First-principles data

formula, symmetry, case, functional, remark, result
amorphous In-Ga-Zn oxide (In:Ga:Zn = 3:1:1), -, "Zn atom (neighbours O at 1.96, 2.00, 2.18 and 2.29 Å; H at 1.57 Å; nearest metal Ga at 2.94 Å; 1.57 Å from the defect) at interstitial H (charge -1; as H on metal; nearest metals Zn at 1.6 Å, In at 2.0 Å, In at 2.7 Å, Ga at 3.1 Å and In at 3.4 Å)", r2SCAN ΔSCF, "not checked against measurements; a learned potential made the glass; usually not the lowest form at this charge; without the cell's charged background, about 0.2 eV higher per unit of positive charge", core-level Zn 2p binding-energy shift (relative to its element's mean in the defect-free film) 0.07 eV
single Mo adatom at an A step (with a square microfacet) of Ag(111), -, -, r2SCAN+rVV10, "this method missed its lab check on barriers; the adatom is metastable, as it's lower once it enters or rearranges the surface", "hopping barrier on the upper terrace 0.048 eV; hopping barrier along the step's foot 0.262 eV; barrier for descending the step by a hop, from its upper edge 0.463 eV; Ehrlich-Schwoebel barrier by a hop (descent saddle less terrace saddle) 0.455 eV; barrier for descending the step by exchange, from its upper edge 0.270 eV; Ehrlich-Schwoebel barrier by exchange (descent saddle less terrace saddle) 0.263 eV"
alpha-aluminum(III) oxide, -, "copper interstitial neighboring calcium incorporated on the aluminum sublattice, ground-state structure at each charge state q", HSE06, not checked against measurements, change in formation energy at a hydrostatic volume change of -1.5% (charge 0) 541 meV; change in formation energy at a hydrostatic volume change of +1.5% (charge 0) -529 meV; change in formation energy at -2% biaxial strain in the (001) plane (charge 0) 1213 meV; change in formation energy at +2% biaxial strain in the (001) plane (charge 0) -1177 meV; change in formation energy at -1% strain under uniaxial stress along [100] in the most favourable orientation (charge 0) 207 meV; change in formation energy at +1% strain under uniaxial stress along [100] in the most favourable orientation (charge 0) -213 meV
wurtzite gallium mononitride, -, "tin incorporated on the gallium sublattice neighboring manganese incorporated on the gallium sublattice, ground-state structure at each charge state q", DD-r2SCAN, the pair may not be bound; not checked against measurements, "relaxation volume (charge +2, Fermi level at the valence band top) 7.3 Å³; relaxation volume (charge +2, Fermi level at the conduction band bottom) 19.4 Å³; slope of the formation energy with tensile biaxial strain in the (001) plane (charge +2, Fermi level at the valence band top) -234 meV/%; slope of the formation energy with tensile strain under uniaxial stress along [100] (charge +2, Fermi level at the valence band top, minimum over orientations) -105 meV/%; slope of the formation energy with tensile strain under uniaxial stress along [100] (charge +2, Fermi level at the valence band top, maximum over orientations) -50 meV/%"
interstitial-type O defect near the interface of an orthorhombic Hf0.5Zr0.5O2(100) layer on non-crystalline SiO2, -, "0.4 Å into the orthorhombic Hf0.5Zr0.5O2 from interface 1, bonded to 1 Hf + 2 O at charge +2, bonded to 1 Hf + 1 Si + 1 Zr at charge -2", HISS, one site in one model; its depth differs with its charge; the same calculation in HSE06 missed its lab check, transition level above valence band of orthorhombic Hf0.5Zr0.5O2 (+2/+1) 1.81 eV
amorphous Hf2Si2O5N2, -, "one N2 molecule, at one cell's bottleneck, centred 1.81 Å from the nearest atom of the undisturbed glass, closest contact N to Hf 2.11 Å", transition-state theory on r2SCAN+rVV10, "not checked against measurements; a learned potential made the glass; bonds of the glass change; for the intact gas, which may also react with the glass; uncertain by an order of magnitude or more; a real film may be far more permeable", "log10 of the permeability in mol/(m s Pa) (that cell's, dilute gas, 25 °C) -83.0; log10 of the permeability in mol/(m s Pa) (that cell's, dilute gas, 200 °C) -58.1; log10 of the permeability in mol/(m s Pa) (that cell's, dilute gas, 400 °C) -45.4; log10 of the permeability in mol/(m s Pa) (that cell's, dilute gas, 900 °C) -32.6"
AlSb (F-43m) with Ge on 1.56% of the Al sites (2.7×10²⁰ cm⁻³), -, "periodic array of neutral dopants, at the undoped r2SCAN+rVV10 lattice, no spin-orbit coupling", TASK on r2SCAN geometries, not checked against measurements, energy of the conduction valley at L relative to the band edge (undoped host) 0.373 eV; change on doping in the energy of the conduction valley at L relative to the band edge 0.003 eV; energy of the conduction valley at Γ relative to the band edge (undoped host) 0.956 eV; change on doping in the energy of the conduction valley at Γ relative to the band edge -0.017 eV
initially bare ZrN(100) after substitution of 1.2 N/nm² by O, -, 0.84 nm² surface cell, RPBE//r2SCAN+rVV10, -, work function 2.11 eV; change in work function from the unmodified surface -0.01 eV
perovskite-type NaTaO3, -, "film orientation: (111), biaxial strain: 0%, SG: P21/c, axes: pseudocubic a ≤ b ≤ c, T: 0 K, single domain, constant strain", r2SCAN+rVV10 with PBEsol's Born charges and ε∞, this method missed its lab check; functionals give different space groups; its force constants are noisier than usual; the soft mode is very sensitive to the pseudopotentials, mean static permittivity 134; static permittivity normal to the film 129; static permittivity along a 115; static permittivity along b 115; static permittivity along c 173
Si–N bond-breaking reaction between HF2⁻ and a cluster mimicking silicon nitride (Si(OH)3-NHSiH3) under aqueous conditions, -, "no extra explicit H2O, [etchant] = 1 M, associative mechanism", PBE0-D3(BJ)/SMD//B3LYP-D4, "this method missed its lab check; with so few waters the separated reactants lie too high, so the etchant seems too reactive", "Gibbs energy of the reactant complex relative to the separated reactants (25 °C) -6.2 kJ/mol; Gibbs energy of the first transition state relative to the separated reactants (Si-F forms, 25 °C) 31.9 kJ/mol; Gibbs energy of the first intermediate relative to the separated reactants (adduct, 25 °C) 15.1 kJ/mol; Gibbs energy of the second transition state relative to the separated reactants (H transfer, 25 °C) 41.0 kJ/mol; Gibbs energy of the second intermediate relative to the separated reactants (adduct, 25 °C) 10.1 kJ/mol; Gibbs energy of the third transition state relative to the separated reactants (Si-N breaks, 25 °C) 13.9 kJ/mol"
bimolecular oxidative-addition reaction between RuCl2(CO)2(g) and CH3OH(g) producing RuH(CH3O)Cl2(CO)2(g), -, -, PW6B95-D3(BJ)//ωB97X-D3(BJ), the same calculation in ωB97M-V missed its lab check on activation energies, "activation enthalpy at 298 K (from separated reactants, singlet path) 129.5 kJ/mol"
non-crystalline In-Zn oxide of metal composition In:Zn = 1:5, -, "Zn atom (bonded to 4 O; to 5 O without the defect; 2.72 Å from the defect) at an O vacancy with one H 3.5 Å away (charge -1; as H on metal; the missing O was bonded to 1 In and 3 Zn; the metals nearest to the vacant site are In at 1.6 Å, Zn at 1.9 Å, Zn at 2.6 Å, Zn at 2.6 Å and Zn at 3.0 Å)", LAK on r2SCAN geometries, "such values missed their lab check; a learned potential made the glass; metals trap two of the electrons, and in HSE06 such forms are almost never as stable as charge +1; includes a lasting rearrangement of the glass", quadrupole coupling C_Q of ⁶⁷Zn -21.5 MHz
V_O near the a-Al2O3/a-SiO2 interface, -, "3-coordinated site (all Al) in amorphous Al2O3, 3.2 Å away from interface 2", r2SCAN, one site in one model; a metastable level in HSE06; not converged with the cell's size; an unsure charge correction; a lower structure may be missing; the same calculation in HSE06 missed its lab check, transition level above valence band of amorphous Al2O3 (+2/+1) 3.24 eV
"dangling bond on an O atom bonded to three Hf, near the interface between amorphous HfO2 and 1L WS2", -, "1.8 Å into the amorphous HfO2 from interface 1, total charge 0, reaction: O-H + H′2 → O-H′ + HH′", RPBE, "one path at one site in one model; an end point may not be fully relaxed; more than one step, with one saddle converged; not checked against measurements", energy of the transition state relative to the neutral passivated site alone and H2 in the gas 1.51 eV
F-covered amorphous SiO2 (4.1 F atoms/nm²), -, "etch step (*O)SiF3 + CF3(g) → *OCF3 + SiF3(g) (CF3• breaking the last Si-O back bond, from the O side; once the site has reacted with 1 HF), starting geometry around one Si atom: Si-F bonds of 1.56, 1.56 and 1.57 Å, Si-O bond of 1.60 Å, in a cell of 1.45 nm²", HSE06-D3(BJ)//r2SCAN+rVV10, "this method missed its lab check on barriers; one patch of a glass that a learned potential made; one site of one small amorphous model; semilocal DFT tends to lower or remove radicals' barriers; the surface is metastable, as it has a lower form", activation barrier (from the adsorbed state) 2.47 eV; transition-state energy (relative to the separated reactants) 2.37 eV; reverse barrier (from the adsorbed products) 0.73 eV
ligand-exchange intermediate for Sc(CH3)2Br(g) + Al(CH3)3(g) → Sc(CH3)3(g) + Al(CH3)2Br(g), -, "spin singlet, original and newly formed bonds coexisting", ωB97M-V//ωB97X-D3(BJ), not checked against measurements, enthalpy at 298 K relative to the separated reactants -132.8 kJ/mol
O vacancy with added Se near the amorphous Al2O3/amorphous InGaZnO4 interface, -, 0.2 angstroms inside the InGaZnO4 (amorphous) from interface 1, HSE06, one site in one model; its depth differs with its charge, "net spin moment (charge state +2) 0.00 μB; length of the Se atom's shortest bond, to O (charge state +2) 1.828 Å; intrinsic atomic orbital (IAO) charge of the Se atom (charge state +2) 0.08 e"
adsorbate-free Ta (110) facet, -, "surface Ta atom (bonded to 10 Ta, and to 2 C of the adsorbate; level with the adsorbate-free surface's top heavy atom; one of 2 alike) beside intact adsorbed hexafluoroacetylacetone (enol), at a coverage of 0.81/nm²", r2SCAN+rVV10, -, shortest bond length Ta-Ta 2.76 Å; longest bond length Ta-Ta 3.51 Å; shortest bond length Ta-C (to the adsorbate) 2.20 Å; longest bond length Ta-C (to the adsorbate) 2.41 Å
interface model 3 of SiO2 on Si(001), -, "Si dangling bond (backed by three Si, a centre of the Pb family) near the interface, 0.9 Å into the Si from interface 1, total charge 0, reaction: Si-H + HF → Si-F + H2", HISS, one path at one site in one model; the products have a lower arrangement; not checked against measurements, reverse barrier 2.11 eV; reaction energy (final less initial state) -0.34 eV
the reaction O3* → O2* + O* on Ru(10-15) precovered with 8.9 O per nm², -, 1.35 nm² cell, rev-vdW-DF2, "this method missed its lab check on clean surfaces' barriers; the layer rearranges into a higher form than its reference, and a lower one may exist; the search may have missed a lower arrangement of the layer; the barrier may be far too high, as the top wasn't joined to the reactant; any barrier to entering the layer is left out; no saddle, as the path falls straight to the products", energy of the proposed path's top relative to the gas-phase reactant -2.22 eV
a free-standing (101) film of 6 cation layers cut from anatase (I41/amd) TiO2, -, "2×1 cell, bare, doped with 2 Al for Ti and 1 O vacancy per 39 Å² cell, dopants in the second cation layer", r2SCAN+rVV10, this method missed its lab check, segregation energy from the film's middle (negative if favorable) -0.064 eV per Al
the reaction Al(iPr-amd)(CH3)2* → Al(CH3)2* + iPr-amd* on Al/Ni-terminated NiAl(110), -, "iPr-amd: N,N'-diisopropylacetamidinate", harmonic transition-state theory on r2SCAN+rVV10//rev-vdW-DF2, the same calculation in rev-vdW-DF2 missed its lab check on barriers, log10 of the reaction probability per collision from the gas (300 °C) -0.9
non-crystalline In-Ga oxide of metal composition In:Ga = 3:1, -, "O atom (bonded to 3 In and 1 Ga; to 3 In without the defect; 3.35 Å from the defect) at interstitial H (charge -1; as a hydroxyl; nearest metals In at 2.6 Å, In at 2.6 Å, In at 2.9 Å, In at 3.2 Å and In at 3.5 Å)", LAK on r2SCAN geometries, "such values missed their lab check; a learned potential made the glass; metals trap two of the electrons, and in HSE06 such forms are almost never as stable as charge +1", quadrupole coupling C_Q of ¹⁷O 3.66 MHz
β-gallium sesquioxide, C2/m, "strontium incorporated on the gallium sublattice, charge +2, spin 3/2, on the Ga site with 6 O at a mean 2.00 Å, about Cs symmetry, nucleus: Ga with 4 O at 1.81 to 1.87 Å, 3.89 Å from the atom with the most spin, mean of 2 alike", r2SCAN on HSE06 geometries, "a lower, rearranged state exists; a state with opposed spins is lower; the ground state is unsure", net spin on the atom (in its Voronoi cell) -0.004 electrons